We ran DFT-PBEsol on Ga₂Ni₄GdLa in P6̄m2, hexagonal (at p = 4 GPa) and found that its lattice constant a is 4.097 Å, its lattice constant c is 8.922 Å, its density is 8.584 g/cm³, its mean distance to the nearest neighbour is 2.499 Å, its shortest distance from Gd to its first shell of neighbours is 2.673 Å and its longest distance from Gd to its first shell of neighbours is 3.180 Å.
When Zr₂HfSe₆ in P3̄1c, trigonal (-1% (0001) biaxial strain) is calculated with PET-MAD-S 1.6+D3(BJ) (machine-learned potential), the volume is 25 Å³/atom.
When MoPt2Te6 in C2/m is calculated with r2SCAN+rVV10, the mean distance from the Te site to its 3 nearest neighbours is 2.732 Å.
When Hg₂ZnMg₃S₄Se₂ in P1, triclinic is calculated with PBEsol+U, the hole mass (harmonic mean over directions) is 0.440 m_e.
We ran DFT (LDA) on C16H10ZnN4O2 in P-1 (+2.4% uniaxial strain along [100]) (remark: doubtful) and found that its electron effective mass is 4.18 m_e.
When CoSr₂Ge in R3m, rhombohedral is calculated with DFT-PBEsol, the formation energy is -0.3 eV/atom.
We ran r2SCAN+D3(BJ) on MoSeTe in P3̄m1, trigonal and found that its volume is 23 Å³/atom.
We ran PET-OMat-S (machine-learned potential) on TiMo₂Si₂C₅ in P3m1, trigonal and found that its formation energy is 0.2 eV/atom.
When Sn₂RhNiLa in P4/nmm, tetragonal (-1.5% (001) biaxial strain) is calculated with PET-OMat-S (machine-learned potential), the energy relative to the unstrained cell is 3.103 meV/atom and the mean in-plane stress, positive in tension is -1.641 GPa.
When ordered HgSi₀.₂₅Ge₀.₇₅ in R3m, rhombohedral (with the lattice vectors of Sn₄SiGe₃) is calculated with r2SCAN-L, the density of states within about 0.2 eV of the Fermi level is 0.351 states/eV per atom.
We ran DFT-PBEsol on Mo₁₅Ta in Pm3̄m, cubic (remark: without LO-TO splitting) and found that its highest zone-center phonon is 269 cm-1.
When BaSrGa2F10 in Imm2 is calculated with DFT-HSE06, the volume is 16 Å³/atom.
When Pb₂CaS₃ in P3̄m1, trigonal is calculated with r2SCAN+SOC, the formation energy is -1.2 eV/atom.
When Al₂Ta in Fddd, orthorhombic is calculated with DFT-HSE06, the formation energy is -0.1 eV/atom.
When V2Ru in I4/mmm is calculated with r2SCAN+SOC, the density of states within about 0.2 eV of the Fermi level is 0.700 states/eV per atom.
When W2Ti2STe7 in P3m1 is calculated with DFT-r2SCAN, the density of states within about 0.4 eV of the Fermi level is 0.331 states/eV per atom.
We ran r2SCAN+D3(BJ) on Pt₄TiTe₁₀ in C2/m, monoclinic (at p = 3 GPa) and found that its density of states within about 0.4 eV of the Fermi level is 0.404 states/eV per atom.
We ran DFT-PBEsol on B₂AsN in P4̄m2, tetragonal and found that its bulk modulus is 214 GPa.
When AgScSe₂ in P3m1, trigonal is calculated with DD-RSH-CAM+SOC, the calculated smallest direct gap is 2.538 eV.
When Al₂Mn₃B₂ in Cmmm, orthorhombic (ferromagnetic (100) planes stacked antiferromagnetically) is calculated with DFT (LDA), the calculated band gap is 0.0 eV.
When CrTe₂ (chromium ditelluride) in Pnnm, orthorhombic (-0.5% (001) biaxial strain) is calculated with PBEsol+DMFT (remark: not the ground state), the calculated band gap is 0.0 eV.
When CoFeSc₄ in P4/mmm, tetragonal is calculated with DFT (LDA), the magnetic moment is 0.0 μB/atom.
We ran r2SCAN+rVV10 on LuCsCl₂Br₂ in R3m, rhombohedral (at p = 1.5 GPa) (remark: doubtful) and found that its electron effective mass is 1.59 m_e.
When Cu₄ZrLi in F4̄3m, cubic is calculated with mBEEF, the formation energy is -0.2 eV/atom.